formula; space group; case; functional; remark; result
Ta; Im-3m; O–vacancy complex, O next to 5 Ta, including the vacancy's formation, O taken from H2O with release of H2; PBEsol on rescaled r2SCAN geometries; not checked against measurements; "solution energy (without zero-point energy) 1.00 eV; solution energy (with zero-point energy from r2SCAN) 0.78 eV"
one additional Ga atom in an sp²-bonded amorphous BN network; -; charge +1, Fermi level at mid-gap, mean over cells' lowest sites; PBEsol on r2SCAN geometries; "not checked against measurements; the glass is a bond-switching model; the glass settled further in some cells; this method may prefer other sites"; "solution energy (against bulk Ga) -0.14 eV; solution energy (against a free Ga atom) -3.21 eV"
amorphous sp²-bonded BN; -; one HCl molecule, at one cell's lowest site, centred 3.25 Å from the nearest atom of the undisturbed glass, closest contact H to N 2.16 Å; r2SCAN on r2SCAN+rVV10 geometries; "not checked against measurements; the glass is a bond-switching model; for the intact gas, which may also react with the glass"; solution energy (from the free gas, negative if bound) -0.33 eV
an extra Cu atom in amorphous SiO2 of ordinary density, built by bond switching; -; charge +1, Fermi level at mid-gap, mean over cells' lowest sites; DD-PBE0 on r2SCAN geometries; "not checked against measurements; the glass is a bond-switching model"; solution energy (against a free Cu atom) -2.06 eV
borophosphosilicate glass with three B and two P to 14 Si (modelled as Si28B6P4O75); -; one H2O molecule, at one cell's lowest site, centred 2.81 Å from the nearest atom of the undisturbed glass, closest contact H to O 1.88 Å; r2SCAN+rVV10; "not checked against measurements; the glass is a bond-switching model"; "solution energy (from the free gas, negative if bound) -0.71 eV; zero-point correction to the solution energy 0.10 eV"
additional copper atom in the amorphous W36Si14N50 matrix; -; relaxed from the largest voids, mean over sites; RPBE on r2SCAN geometries; "not checked against measurements; a learned potential made the glass; the glass settled further at some sites"; solution energy (against bulk Cu) 0.74 eV
RuSi; Pm-3m; interstitial Cl, most stable site, Cl next to 2 Si and 4 Ru, Cl taken from Cl2 gas; RPBE on rescaled r2SCAN geometries; "not checked against measurements; the small cell strains the interstitial, raising its energy"; "solution energy (without zero-point energy) 8.58 eV; solution energy (with zero-point energy from r2SCAN) 8.62 eV"
amorphous organosilicate dielectric (SiCOH) with a CH2 bridge fraction of 0.25 (model composition Si32C16O48H32); -; one HCl molecule, at one cell's lowest site, centred 2.99 Å from the nearest atom of the undisturbed glass, closest contact H to O 1.77 Å; r2SCAN+rVV10; "not checked against measurements; the glass is a bond-switching model"; "solution energy (from the free gas, negative if bound) -0.51 eV; zero-point correction to the solution energy 0.05 eV"
V2N; P-31m; Al-on-vanadium substitution; optB86b-vdW on r2SCAN geometries; not checked against measurements; solution energy (against bulk Al and bulk V) 1.25 eV
MoSi2; I4/mmm; Li interstitial defect; optB86b-vdW on r2SCAN geometries; "not checked against measurements; may not be converged with the cell's size"; solution energy (against bulk Li) 3.19 eV
OSG (SiCOH) with two methyl groups per three Si atoms (modeled as Si27C18O45H54); -; one HCl molecule, at one cell's lowest site, centred 2.67 Å from the nearest atom of the undisturbed glass, closest contact H to O 1.80 Å; PBE0-D3(BJ) on r2SCAN+rVV10 geometries; "not checked against measurements; the glass is a bond-switching model"; solution energy (from the free gas, negative if bound) -0.38 eV
additional cobalt atom in the amorphous SiO2 matrix; -; charge -1, Fermi level at mid-gap, mean over cells' lowest sites; HSE06 on r2SCAN geometries; "not checked against measurements; a learned potential made the glass"; solution energy (against a free Co atom) 1.33 eV
one excess Ni atom in hydrogenated a-SiCN at 39 at.% H; -; charge +1, Fermi level at mid-gap, mean over cells' lowest sites; r2SCAN meta-GGA; "not checked against measurements; the glass is a bond-switching model; the glass settled further in some cells"; "solution energy (against bulk Ni) 2.35 eV; solution energy (against a free Ni atom) -2.24 eV"
Al3Ru2; I4/mmm; Cl interstitial defect, most stable site, Cl next to 2 Al and 4 Ru, Cl taken from Cl2 gas; r2SCAN meta-GGA; not checked against measurements; "solution energy (without zero-point energy) 4.22 eV; solution energy (with zero-point energy) 4.27 eV"
extra Mg atom in OSG (SiCOH) in which one quarter of the bridges are CH2; -; charge +1, Fermi level at mid-gap, mean over cells' lowest sites; r2SCAN meta-GGA; "not checked against measurements; the glass is a bond-switching model"; "solution energy (against bulk Mg) 1.23 eV; solution energy (against a free Mg atom) -0.48 eV"
hydrogenated amorphous silicon-carbon alloy (a-SiC:H) with 42 at.% H (model composition Si40C44H60); -; one CO2 molecule, at one cell's lowest site, centred 2.49 Å from the nearest atom of the undisturbed glass, closest contact O to H 2.32 Å; rev-vdW-DF2 on r2SCAN+rVV10 geometries; "not checked against measurements; the glass is a bond-switching model; for the intact gas, which may also react with the glass"; solution energy (from the free gas, negative if bound) -0.28 eV
VN; P-6m2; Ru on N's site; RPBE on r2SCAN geometries; not checked against measurements; solution energy (against bulk Ru and N2) 8.73 eV
additional tungsten atom in the amorphous Ta2N matrix; -; relaxed from the largest voids, mean over sites; RPBE on r2SCAN geometries; "not checked against measurements; a learned potential made the glass; the glass settled further at some sites"; solution energy (against bulk W) 0.58 eV
additional lithium atom in the amorphous Al3O3N matrix; -; charge +1, Fermi level at mid-gap, mean over cells' lowest sites; PBEsol on r2SCAN geometries; "not checked against measurements; a learned potential made the glass"; "solution energy (against bulk Li) -1.82 eV; solution energy (against a free Li atom) -3.50 eV"
atomic Ru incorporated interstitially in a-C:H ([H] = 36 at.%); -; charge +1, Fermi level at mid-gap, mean over cells' lowest sites; r2SCAN meta-GGA; "not checked against measurements; the glass is a bond-switching model"; "solution energy (against bulk Ru) 3.21 eV; solution energy (against a free Ru atom) -3.06 eV"
TiSi2; Fddd; Br at a vacancy trap on the Ti sublattice, Br next to 4 Ti and 10 Si, one Si atom moved from its own site to a site of Ti, including the vacancy's formation, Br taken from Br2 gas, removed Ti referred to the pure element; RPBE on rescaled r2SCAN geometries; not checked against measurements; "solution energy (without zero-point energy) 5.59 eV; solution energy (with zero-point energy from r2SCAN) 5.61 eV"
NiSi; Pnma; S interstitial defect, most stable site, S takes a site of Ni and pushes that atom out, S next to 2 Ni and 4 Si, host Ni displaced off the lattice sites, S taken from S2 gas; r2SCAN+rVV10 on rescaled r2SCAN geometries; not checked against measurements; "solution energy (without zero-point energy) 2.81 eV; solution energy (with zero-point energy from r2SCAN) 2.84 eV"
hydrogenated amorphous Si network (H12Si108) in which 10% of the atoms are H; -; one HCl molecule, at one cell's lowest site, centred 2.78 Å from the nearest atom of the undisturbed glass, closest contact H to Si 2.07 Å; r2SCAN on r2SCAN+rVV10 geometries; "not checked against measurements; a learned potential made the glass; for the intact gas, which may also react with the glass"; solution energy (from the free gas, negative if bound) 0.63 eV
extra Ca atom in OSG (SiCOH) in which one quarter of the bridges are CH2; -; charge +2, Fermi level at mid-gap, mean over cells' lowest sites; HSE06 on r2SCAN geometries; "not checked against measurements; the glass is a bond-switching model"; solution energy (against a free Ca atom) -2.72 eV